| Crystal | Case | Functional | Remark | Result |
|---|---|---|---|---|
| acid hydrolysis of the Si–O bond in the SiO₂ cluster model Si(OH)₂F-OSiH₃ by aqueous H₃O⁺ | no further explicit waters, etchant at 1 mol/L, associative path | LC-ωPBE-D3(BJ)/SMD//B3LYP-D4 | this method missed its lab check; with so few waters the separated reactants lie too high, so the etchant seems too reactive | Gibbs free energy of activation ΔG‡ at 25 °C for the greatest climb from the reactants or any previously reached minimum 84.7 kJ mol⁻¹; per-bond log10 TST rate (rate in s⁻¹) for 1 M etchant at T = 25 °C -2.0 |
| single Xe atom interacting with a perfect free-standing graphene monolayer | TS geometry for crossing the membrane | RPBE-D3(0) on r²SCAN+rVV10 geometries | bonds of the sheet break open; the spin state depends on the k-mesh | net spin magnetic moment μs 0.00 Bohr magnetons; size of the largest atomic moment that opposes the main one (in its PAW sphere) 0.19 μB; size of the largest atomic moment (in its PAW sphere) 0.30 μB |
| rock-salt magnesia | vacancy–vacancy complex (V_Mg–V_O), charge -1, spin 1/2, about C4v symmetry, nucleus: O with 6 Mg at 2.09 to 2.11 Å, 4.67 Å from the atom with the most spin, mean of 4 alike | DD-PBE0 on HSE06 geometries | - | ¹⁷O Fermi contact term -1.34 MHz; A_dip(¹⁷O) (A∥ = A_iso + 2A_dip) -0.15 MHz; eQV_zz/h at the ¹⁷O nucleus -0.04 MHz; site spin magnetisation (Voronoi-cell integration) 0.001 electrons |
| hydroxylated α-cristobalite SiO₂(101) (single silanols, 4.9 OH/nm²) | band of the antisymmetric deformation of CH3 bonded to O (4 modes per cell) at the reacting site after the step O-H* + SiPh(OMe)3 → O-SiPh(OMe)2* + MeOH, simulation cell of 1.6 nm² | r²SCAN+rVV10 | not checked against measurements; the product may have lower forms | absolute IR intensity A per cell (E-field perpendicular to the surface) 6.6 km/mol |
| gas-phase reaction GaF3 + H2S → GaF2(SH) + HF | - | transition-state theory on PBE0-D3(BJ) | not checked against measurements; the saddle lies below the separated products; the reactants first form a complex; the barrier from the reactants' complex may be much higher | common logarithm of the pseudo-unimolecular rate constant in s⁻¹ at 300 °C with the co-reactant at 100 Pa 6.6; common logarithm of the pseudo-unimolecular rate constant in s⁻¹ at 400 °C with the co-reactant at 100 Pa 6.0 |
| melt-quenched amorphous InGaZnO₄ (quench rate 3 K/ps) | 24 In atoms, sample 5, generated by quenching, no defect introduced | r²SCAN | such values missed their lab check, which had only other elements; a learned potential made the glass | avg. ¹¹⁵In QCC magnitude (C_Q, all sites) 210 MHz; mean abs(C_Q) of ¹¹⁵In (14 sites, In–O CN = 5) 223 MHz; mean abs(C_Q) of ¹¹⁵In (9 sites, In–O CN = 6) 182 MHz |
| Mo-site-doped 2H-MoSe₂ (P63/mmc) with an atomic ratio V/(Mo + V) of 3.12% (5.0×10²⁰ cm⁻³) | bulk layered solid, periodic dopant array in the neutral charge state, lattice constrained to that of the undoped solid (r2SCAN+rVV10) | r²SCAN on r²SCAN+rVV10 geometries | the same calculation in HSE06 missed its lab check | change in m_opt with SOC relative to without SOC (undoped host, RBA, matched hole density) 0.0 % |
| added Rh atom in a-HfSiO₄ | charge q = +2, EF − E_VBM = Eg/2, mean of the per-cell minimum-energy sites | r²SCAN | not checked against measurements; a learned potential made the glass | solution energy with bulk rhodium as the reference state 2.84 eV; solution energy relative to a free rhodium atom -2.56 eV |
| bare α-Al₂O₃ (0001) substrate | surface O atom (bonded to Al, and to Mo of the adsorbate; 0.7 Å above the adsorbate-free surface's top heavy atom) beside intact adsorbed MoF6, surface concentration Γ = 0.73 nm⁻² | PBEsol ΔSCF on r²SCAN+rVV10 geometries | its lab check passed, but had no case like this; partly dissociated, with a bond stretched by over 18%; at best metastable, as a reacted form is lower; a bond of the surface opens; less sure, as electrons probably drifted into a level that the hole pulls down | binding energy Eb of the oxygen 1s level with respect to the vacuum level of the surface without adsorbates (calibrated to one measured line) 537.04 eV; O 1s BE shift from the substrate signal 1.58 eV |
| Si-terminated C54 TiSi2(010) under a thin melt-quenched Al2O3 layer | layer of 49 atoms per nm², mean of 2 samples, cut with its top layer 0.72 Å above the next (Ti) layer, 163 Å² surface cell, with a the shortest axis and c the longest | r²SCAN + Boltzmann transport | this method missed its lab check on pure metals; a learned potential made the layer; the bare face reconstructs in this cell | diffuse scattering fraction 1 - p (0 for specular scattering) 0.823; excess resistivity × film thickness per surface, thick-film limit, mean over current directions 15.94 μΩ cm nm; thickness-normalised excess resistivity Δρ·d for one surface of a thick film, current in the [100] direction 15.63 μΩ cm nm; thickness-normalised excess resistivity Δρ·d for one surface of a thick film, current in the [001] direction 16.24 μΩ cm nm |
| a shorted capacitor of polar (Pca21) Hf0.5Zr0.5O2 (001) between RuAl(110) electrodes | 4 cation planes thick, ordered alloy, CsCl-type RuAl strained to fit the film, abrupt single-domain model, polarization counted from cubic fluorite | r²SCAN+rVV10 | not checked against measurements | mean bulk cation–anion polar displacement along the out-of-plane direction 0.29 Å |
| interstitial H near the orthorhombic Hf₀.₅Zr₀.₅O₂(100)/amorphous SiO₂ interface | z = 0.9 Å into a-SiO₂ (z = 0 at interface 1), nearest bonded atoms 1 O at q = +1 and 1 Si at q = -1 | HSE | one site in one model; a metastable level; the H stays a proton, with its electrons on the stack's own atoms; this method missed its lab check | Fermi energy, from the orthorhombic Hf₀.₅Zr₀.₅O₂ VBM, at which charge states +1 and 0 are equally stable 5.52 eV; transition level below conduction band of orthorhombic Hf0.5Zr0.5O2 (+1/0) 0.04 eV; +1/0 trap level above the valence band edge of amorphous SiO₂ 6.07 eV; trap depth below the conduction band of amorphous SiO₂, +1/0 transition 1.41 eV; Fermi energy, from the orthorhombic Hf₀.₅Zr₀.₅O₂ VBM, at which charge states 0 and -1 are equally stable 2.56 eV; transition level below conduction band of orthorhombic Hf0.5Zr0.5O2 (0/-1) 3.01 eV |
| gas-phase reaction CH3C(O)OH + cyclo[CH2SiH2CH2SiH2] → CH3SiH2CH2SiH2OC(CH3)O | second reactant: a molecular model of a carbosilane ring of two Si; surface modeled: a low-k organosilicate | ωB97M-V//ωB97X-D3(BJ) | not checked against measurements | H(TS) − H(separated reactants) at 298 K on the singlet (S = 0) surface 96.3 kJ mol⁻¹ |
| Mg-doped polar orthorhombic ZrO₂ (Pca2₁) with Mg on 3.12% of cation sites and charge-compensating vacancies on 1.56% of O sites | coherently strained (111) film, +2% biaxial, disorder represented by one Zr₃₁MgO₆₃ quasirandom cell, single ferroelectric domain, 1-axis long, 3-axis parallel to the fluorite-referenced polarization | r²SCAN+rVV10 | not checked against measurements | stiffness tensor element c44 71 GPa; stiffness tensor element c55 56 GPa; stiffness tensor element c66 94 GPa |
| FSG (SiOF) with 7 at.% F (modeled as Si₃₆F₈O₆₈) | one triplet O2 molecule, permeation bottleneck of one glass cell, within a ring comprising 11 silicon and 11 oxygen atoms, nearest atom of the undisturbed matrix 2.22 Å from the centre, shortest contact 2.60 Å, O to O | rev-vdW-DF2 on r²SCAN+rVV10 geometries | not checked against measurements; the glass is a bond-switching model; the search can miss sites where the gas takes an electron or reacts | Ea for permeation (highest transition state on the easiest route through the glass vs. the free gas) 0.42 eV; diffusion barrier (highest point on the lowest-barrier path through the glass, relative to the lowest-energy site) 0.69 eV |
| fluorinated (111)-oriented slab of bixbyite In₂O₃ with 3.4 × 10¹⁴ fluorine atoms per cm² | reaction In* + 3 F* + 3 H2(g) → In vacancy + InH3(g) + 3 HF(g) at a top In atom (originally bonded to 3 O and 3 F), cell area 1.78 nm² | HSE06-D3(BJ)//r²SCAN+rVV10 | r2SCAN+rVV10 missed its lab check on which materials etch | overall reaction energy per removed atom 6.96 eV |